DFT results

Q: What does SCAN give for germanium disulphide (space group No. 58)?
A: The calculated bandgap is 0.28 eV.
In the lab, GeS2 (phase not stated) shows a band gap of 3.4 eV.

Task: estimate the vdW-DF result for GeHfO₄ (space group No. 65).
Answer: min. optical phonon freq. at Γ (imag. as negative) 127.1 cm⁻¹

Q: What does PBEsol+U give for CdSnSSe (space group P-6m2) (on the lattice of CdPbSSe)?
A: The calculated bandgap is 0.00 eV.

Task: estimate the r2SCAN result for Sr₂CuO₂F₂ (space group No. 139) (remark: without LO-TO splitting).
Answer: top zone-centre optical mode 625 cm⁻¹

Q: What does PBEsol give for ZrGe₂N₄ (space group No. 160) (remark: doubtful)?
A: The hole conductivity effective mass (directional harmonic mean) is 1.204 m0.

Q: What does revM06 give for MgSnS₂ (space group No. 156)?
A: The calculated bandgap is 3.47 eV.

Task: estimate the PBEsol result for HfTi₃Ga₂ (space group No. 164) (remark: without LO-TO splitting).
Answer: top zone-centre optical mode 280 cm⁻¹

Q: What does SevenNet-0 (machine-learned potential) give for EuRhSi (space group No. 129) (remark: without LO-TO splitting)?
A: The top zone-centre optical mode is 328 cm⁻¹.

Q: What does PBEsol give for YHfIr₂Al (space group No. 119) (at the lattice parameters of YTiIr₂Al)?
A: The D(E) averaged from about 0.2 eV below to about 0.2 eV above EF is 0.657 states/eV per atom.

Task: estimate the PBEsol result for Ta₂V₃Co (space group No. 166).
Answer: bulk elastic modulus 226 GPa

Task: estimate the r2SCAN+D3(BJ) result for KRb2InCl6 (space group R-3) (remark: doubtful: it includes the strain energy of another functional's geometry).
Answer: ΔEf -2.01 eV per atom

Task: estimate the HSE06 result for Be₂Al₂Si₂P₅N (space group No. 1).
Answer: calculated bandgap 1.70 eV

Task: estimate the SevenNet-0 (machine-learned potential) result for magnesium orthogermanate (space group No. 122).
Answer: elastic stiffness coefficient c44 57.89 GPa, maximum phonon frequency at Γ (simulation cell) 743.6 cm⁻¹ and Poisson's ratio (Hill) 0.318

Q: What does LDA give for Sc3As2S (space group Immm)?
A: The min. optical phonon freq. at Γ (imag. as negative) is 114.4 cm⁻¹.

Q: What does HSE06 give for Fe₃N₂ (space group No. 139) (-0.75% uniaxial strain parallel to [100]) (remark: not the ground state)?
A: The V/N is 10.4 A^3/atom.

Q: What does mBEEF give for InSnSb (space group No. 186)?
A: The ΔEf is 0.00 eV per atom.

Q: What does PBEsol give for In₅As₃Sb₂ (space group No. 119)?
A: The elastic stiffness coefficient c44 is 30.51 GPa, the Poisson's ratio (Hill) is 0.298, the empirically predicted hardness HV is 3.513 GPa, the isotropic aggregate VP is 3.783 km s⁻¹, the aggregate shear-wave velocity VS is 2.030 km s⁻¹ and the Debye temperature ΘD from the average sound velocity is 215.6 K.

Q: What does LDA give for Ca₃Ag₂Ge (space group No. 123)?
A: The ΔEf is -0.45 eV per atom.

Q: What does MACE-MPA-0 (machine-learned potential) give for RuPdGe₂ (space group No. 123)?
A: The min. optical phonon freq. at Γ (imag. as negative) is 24.49 cm⁻¹.

Q: What does r2SCAN give for zinc monoselenide?
A: The lattice thermal conductivity at 300 K, averaged over x, y and z is 20.09 W/m-K and the direction-averaged lattice contribution to the thermal conductivity at 300 K with every element isotopically pure is 21.31 W/m-K.
In the lab, ZnSe (F-43m) shows a thermal conductivity of 18 W/(m K) (300 K, CVD material).

Task: estimate the PET-OMAD-S (machine-learned potential) result for PbHgS2 (space group P-3m1) (remark: doubtful: the cell is unstable against strain in DFT).
Answer: elastic stiffness coefficient c11 86.83 GPa, elastic stiffness coefficient c12 47.01 GPa, elastic stiffness coefficient c13 48.55 GPa, elastic stiffness coefficient c33 125.3 GPa and elastic stiffness coefficient c44 -7.21 GPa

Task: estimate the r2SCAN+SOC result for Ag2ZnSnTe4 (space group I-4) (+0.75% biaxial strain in the (001) plane).
Answer: V/N 32.4 A^3/atom

Q: What does HSE06 give for In₄GaP₂Sb₃ (space group No. 160)?
A: The calculated bandgap is 0.00 eV.

Q: What does HSE06 give for Ti₂Si (space group No. 189)?
A: The calculated bandgap is 0.00 eV.

Q: What does MACE-MPA-0 (machine-learned potential) give for ScNbSi (space group No. 129)?
A: The V/N is 18.4 A^3/atom.

Task: estimate the HSEsol+SOC result for LiYSe₂ (space group No. 141).
Answer: calculated bandgap 2.10 eV

Q: What does r2SCAN give for BeZn₃S₃Se (space group No. 160)?
A: The hole conductivity effective mass (directional harmonic mean) is 0.433 m0.

Q: What does HSE06 give for half-Heusler TiIrAs?
A: The calculated bandgap is 1.56 eV.

Q: What does PBEsol give for CsCaP (space group No. 129)?
A: The ε(0) is 12.9.

Task: estimate the PBEsol+D3(BJ) result for KNa2TlCl4 (space group P2/m) (remark: doubtful: it includes the strain energy of another functional's geometry).
Answer: ΔEf -1.73 eV per atom

Q: What does r2SCAN+D3(BJ) give for TeSe₂ (space group No. 166) ((0001) in-plane biaxial strain of +2%)?
A: The length of lattice vector a is 4.013 Å, the cell length c is 18.40 Å, the volumetric mass density is 5.543 g/cc, the mean nearest-neighbour (NN) spacing is 2.831 Å, the shortest Te nearest-neighbour distance is 2.831 Å and the maximum first-shell Te–neighbour separation r_max is 2.831 Å.

Task: estimate the PBEsol result for Ta₂Nb₃VC₆ (space group No. 156).
Answer: elastic stiffness coefficient c33 556.4 GPa, elastic stiffness coefficient c44 253.4 GPa, Poisson's ratio (Hill) 0.227, isotropic aggregate VP 7.868 km s⁻¹, aggregate shear-wave velocity VS 4.674 km s⁻¹ and Debye temperature ΘD from the average sound velocity 700.8 K